DFT results

According to HSE, Sb₄GaNAs₄ in #82 (using the In₄GaNAs₄ cell parameters) has a computed electronic band gap of 0.00 eV.
According to CAM-B3LYP, PbB₂Se₄ in #97 has a computed electronic band gap of 5.04 eV.
According to PET-MAD-S 1.6 (machine-learned potential), Fr4Na4Te3Se in I4mm (+1% uniaxial strain along [110]) has a cell volume per atom of 39.9 Å³ per atom.
At the r²SCAN level, ordered GaAs₀.₅P₀.₅ in #8 shows a theoretical density of 4.747 g/cm^3, an average nearest-neighbor distance of 2.385 Å, a lattice parameter a of 14.59 Å, a unit-cell edge length b of 3.917 Å, a c-axis lattice parameter of 6.784 Å and a conventional unit-cell parameter β of 117.7 deg.
At the r²SCAN level, CuAuZnGeSe₄ in #82 shows a lattice parameter a of 5.693 Å, a c-axis lattice parameter of 11.42 Å, a theoretical density of 6.412 g/cm^3 and an average nearest-neighbor distance of 2.444 Å.
At the GAM level, Sr4PtPd in P-1 shows an electronic density of states near the Fermi level (within about 0.4 eV) of 0.539 states/eV per atom.
At the GGA-PBEsol level, Ti₂IrCu₅ in #21 shows a cell volume per atom of 12.8 Å³ per atom.
According to GGA-PBEsol, CsRbV₂N₄ in #216 (remark: without LO-TO splitting) has a highest phonon wavenumber at q = 0 (without LO–TO splitting) of 1055 1/cm.
According to rMS-RPBEl, Li2Ag2TiSe4 in C222 has an electron effective mass of 1.52 mₑ.
According to r2SCAN+SOC, Sn5Ge4Si in Imm2 (at 6 GPa) has a cell volume per atom of 26.0 Å³ per atom.
At the HSE level, Mo3WO12 in P1 (+1.5% biaxial strain in the (001) plane) shows a computed smallest direct gap of 2.765 eV, a ΔE vs. the undeformed cell of 0.913 meV per atom and a ⟨σ_∥⟩ (tension positive) of 0.381 GPa.
According to LDA, B1 TlCl has a computed electronic band gap of 1.70 eV. Experimentally, TlCl (Pm-3m) has a band gap of 3.22 eV (indirect).
At the r2SCAN+rVV10 level, Pd2NiRu5 in I4/mmm shows an electronic density of states near the Fermi level (within about 0.2 eV) of 1.290 states/eV per atom.
At the Stillinger-Weber (force field) level, ordered Cd₀.₂Hg₀.₈Te in #44 shows a cell volume per atom of 33.8 Å³ per atom.
At the r²SCAN level, CsRbAuI in F-43m shows a directional harmonic mean hole mass ⟨1/m_h*⟩⁻¹ of 1.014 mₑ.
According to r²SCAN, TiAu₄Ag in #12 has a bulk modulus K of 141 GPa.